Calculated properties

| Compound | Space group | Functional | Result |
|---|---|---|---|
| hexagonal TiCuGa | P-6m2 | r2SCAN | mean Bader charge on titanium atoms 1.28 e; mean Bader charge on copper atoms -0.69 e; mean Bader charge on gallium atoms -0.59 e |
| tetragonal WCo8 | I4/mmm | r2SCAN | mean Bader charge on tungsten atoms 0.56 e; mean Bader charge on cobalt atoms -0.07 e |
| Nb4GaB | P4/mcc | r2SCAN | mean Bader charge on niobium atoms 0.61 e; mean Bader charge on gallium atoms -0.95 e; mean Bader charge on boron atoms -1.48 e |
| Cs6U5O12(AsO4)4 | P-1 | r2SCAN | mean Bader charge on cesium atoms 0.91 e; mean Bader charge on uranium atoms 3.07 e; mean Bader charge on arsenic atoms 2.81 e; mean Bader charge on oxygen atoms -1.14 e |
| triclinic MgNb4VO12 | P1 | r²SCAN+U | mean Bader charge on magnesium atoms 1.76 e; mean Bader charge on niobium atoms 2.86 e; mean Bader charge on vanadium atoms 1.64 e; mean Bader charge on oxygen atoms -1.24 e |
| monoclinic La5Si5I3 | C2/m | r²SCAN+rVV10 | mean Bader charge on lanthanum atoms 1.46 e; mean Bader charge on silicon atoms -1.02 e; mean Bader charge on iodine atoms -0.73 e |
| tetragonal Ca5Rh2Au | I4/mcm | r2SCAN | mean Bader charge on calcium atoms 1.24 e; mean Bader charge on rhodium atoms -2.08 e; mean Bader charge on gold atoms -2.05 e |
| tetragonal WPt14Cu | P4/mmm | r2SCAN | mean Bader charge on tungsten atoms 1.49 e; mean Bader charge on platinum atoms -0.14 e; mean Bader charge on copper atoms 0.50 e |
| V5MoCr6 | Cmmm | r2SCAN | mean Bader charge on vanadium atoms 0.50 e; mean Bader charge on molybdenum atoms -0.56 e; mean Bader charge on chromium atoms -0.32 e |
| orthorhombic Pb2SnGeS5 | Cmc2_1 | r²SCAN+rVV10 | mean Bader charge on lead atoms 1.10 e; mean Bader charge on tin atoms 1.06 e; mean Bader charge on germanium atoms 1.32 e; mean Bader charge on sulfur atoms -0.92 e |
| tetragonal Sr8P5Cl | I-4 | r²SCAN+rVV10 | mean Bader charge on strontium atoms 1.40 e; mean Bader charge on phosphorus atoms -2.05 e; mean Bader charge on chlorine atoms -0.92 e |
| monoclinic K2Co3F8 | C2/m | r²SCAN+U | mean Bader charge on potassium atoms 0.91 e; mean Bader charge on cobalt atoms 1.53 e; mean Bader charge on fluorine atoms -0.80 e |
| In6SnTe10 | C2 | r²SCAN+rVV10 | mean Bader charge on indium atoms 0.80 e; mean Bader charge on tin atoms 0.70 e; mean Bader charge on tellurium atoms -0.55 e |
| monoclinic AgV4S8 | Pm | r²SCAN+rVV10 | mean Bader charge on silver atoms 0.47 e; mean Bader charge on vanadium atoms 1.49 e; mean Bader charge on sulfur atoms -0.81 e |
| alluaudite-type NaFe3(PO4)3 | - | r²SCAN+U | mean Bader charge on sodium atoms 0.90 e; mean Bader charge on iron atoms 1.87 e; mean Bader charge on phosphorus atoms 3.88 e; mean Bader charge on oxygen atoms -1.51 e |
| orthorhombic V4CrAl3 | Pmmm | r2SCAN | mean Bader charge on vanadium atoms 0.25 e; mean Bader charge on chromium atoms -0.40 e; mean Bader charge on aluminum atoms -0.20 e |
| monoclinic Na2CeSc2Se6 | C2/m | r²SCAN+rVV10 | mean Bader charge on sodium atoms 0.86 e; mean Bader charge on cerium atoms 1.84 e; mean Bader charge on scandium atoms 1.81 e; mean Bader charge on selenium atoms -1.20 e |
| monoclinic Cs2Ba3Cu2Sb2S10 | C2/m | r²SCAN+rVV10 | mean Bader charge on cesium atoms 0.80 e; mean Bader charge on barium atoms 1.51 e; mean Bader charge on copper atoms 0.46 e; mean Bader charge on antimony atoms 1.10 e; mean Bader charge on sulfur atoms -0.92 e |
| tetragonal HfNi14Ga | P4/mmm | r2SCAN | mean Bader charge on hafnium atoms 1.53 e; mean Bader charge on nickel atoms -0.14 e; mean Bader charge on gallium atoms 0.46 e |
| trigonal RbTa3O6(SeO3)2 | P-3m1 | r2SCAN | mean Bader charge on rubidium atoms 0.92 e; mean Bader charge on tantalum atoms 3.07 e; mean Bader charge on selenium atoms 2.08 e; mean Bader charge on oxygen atoms -1.19 e |
| tetragonal Ta2Pd9Al | P4/mmm | r2SCAN | mean Bader charge on tantalum atoms 1.60 e; mean Bader charge on palladium atoms -0.53 e; mean Bader charge on aluminum atoms 1.53 e |
| rhombohedral La3MgZn4 | R-3m | r2SCAN | mean Bader charge on lanthanum atoms 1.15 e; mean Bader charge on magnesium atoms 1.34 e; mean Bader charge on zinc atoms -1.19 e |
| tetragonal LaTiPt2Cu | I-4m2 | r2SCAN | mean Bader charge on lanthanum atoms 1.59 e; mean Bader charge on titanium atoms 1.49 e; mean Bader charge on platinum atoms -1.48 e; mean Bader charge on copper atoms -0.13 e |
| Ba4FeNbO8 | P21/c | r²SCAN+U | mean Bader charge on barium atoms 1.57 e; mean Bader charge on iron atoms 1.70 e; mean Bader charge on niobium atoms 2.79 e; mean Bader charge on oxygen atoms -1.35 e |
| SrMgSn2Cl8 | P2/m | r²SCAN+rVV10 | mean Bader charge on strontium atoms 1.64 e; mean Bader charge on magnesium atoms 1.75 e; mean Bader charge on tin atoms 1.37 e; mean Bader charge on chlorine atoms -0.77 e |
| monoclinic Pd5Si3 | C2/c | r2SCAN | mean Bader charge on palladium atoms -0.42 e; mean Bader charge on silicon atoms 0.70 e |
| hexagonal SmAuPb | P6_3/mmc | r2SCAN | mean Bader charge on samarium atoms 1.57 e; mean Bader charge on gold atoms -1.07 e; mean Bader charge on lead atoms -0.50 e |
| triclinic MgW4O12 | P1 | r²SCAN+U | mean Bader charge on magnesium atoms 1.79 e; mean Bader charge on tungsten atoms 3.10 e; mean Bader charge on oxygen atoms -1.18 e |
| Ag2Mo3OSe6 | P-62m | r2SCAN | mean Bader charge on silver atoms 0.38 e; mean Bader charge on molybdenum atoms 1.01 e; mean Bader charge on oxygen atoms -0.86 e; mean Bader charge on selenium atoms -0.49 e |
| Ta2VC2 | C2/m | r2SCAN | mean Bader charge on tantalum atoms 1.52 e; mean Bader charge on vanadium atoms 0.96 e; mean Bader charge on carbon atoms -2.00 e |
| orthorhombic Co4GaAl3 | Pmmm | r2SCAN | mean Bader charge on cobalt atoms -1.57 e; mean Bader charge on gallium atoms 0.20 e; mean Bader charge on aluminum atoms 2.02 e |
| C10H16N2O3S4 | C2/c | r²SCAN+rVV10 | mean Bader charge on carbon atoms 0.05 e; mean Bader charge on hydrogen atoms 0.20 e; mean Bader charge on oxygen atoms -0.92 e; mean Bader charge on nitrogen atoms -0.75 e; mean Bader charge on sulfur atoms 0.14 e |